Computed values

DFT (PBEsol) predicts that a neutral In-on-Nb antisite in In2TaNbN4 in P-6m2 (32-atom cell, from the pure elements) has a formation energy of 4.75 eV.
DFT-LDA gives a (10-10) slab of TiPo in #194 (9.7 Å thin film) a density of states within about 0.2 eV of the Fermi level of 1.583 states/eV per atom.
DFT-LDA gives an atomically thin sheet of ZnPSeS2 in #12 (1L) a calculated smallest direct gap of 2.131 eV.
In the lab, AgCl (chlorargyrite, Fm-3m) shows a formation enthalpy of -127.1 kJ/mol (298.15 K). DFT (PBEsol) predicts that AgCl in #160 has a formation energy of -0.41 eV/atom.
r2SCAN+SOC gives a neutral missing Sc atom (site 1 of 3) in Sc2Rh3Ga in #164 (36-atom simulation cell) a density of states within about 0.4 eV of the Fermi level of 0.303 states/eV per atom.
r2SCAN+rVV10 gives an atomically thin sheet of Bi2OS2 in #12 (2-layer stack) a hole mass (harmonic mean over directions) of 1.083 m_e.
DFT (PBEsol) gives a neutral Al vacancy in ZnAl2Se4 in P-42m (56-atom cell) a net spin moment of the cell of 1 μB and a largest spin moment on one atom of 0.268 μB.
hybrid DFT (HSE06) predicts that a (001) slab of SrZnCl4 in #88 (14.3 Å thin film) has an electron affinity of 2.67 eV.
r2SCAN-L predicts that neutral Nb on the Pt site in Nb6VPt in #139 (32-atom cell, chemical potentials of the pure elements) (remark: doubtful: it includes the strain energy of another functional's geometry) has a formation energy of 1.03 eV.
DFT (PBEsol) gives a neutral missing Zn atom in Co4ZnGa3 in #123 (32-atom simulation cell) (remark: doubtful: the average over energy may be far from the value at the Fermi level itself, and can even change the other way) a density of states within about 0.4 eV of the Fermi level of 0.773 states/eV per atom.
hybrid DFT (HSE06) predicts that a (001) slab of CdGa2SnO6 in #15 (11.1 Å thin film) has a surface energy of 1.10 J/m2.
TM gives a (100) slab of HfTiZnGa in #119 (8.2 Å thin film) (remark: doubtful: it includes the strain energy of another functional's geometry) a surface energy of 2.06 J/m2.
hybrid DFT (HSE06) gives Tl2ReCl2Br4 in #12 (remark: not the ground state) a calculated band gap of 2.34 eV.
r2SCAN+rVV10 gives a (10-10) slab of PdNiF6 in #148 (7.1 Å thin film) a largest spin moment on one atom of 1.739 μB.
DFT (r2SCAN) predicts that a Sn substitutional on Ga (site 2 of 3) in Mg2CuGa8 in #65 (1 in every 24 substituted) has a substitution energy of 0.35 eV.
hybrid DFT (HSE06) predicts that a neutral interstitial O atom in Fe4PtNi3 in #51 (32-atom simulation cell) has a net spin moment of the cell of 59.4 μB and a largest spin moment on one atom of 3.325 μB.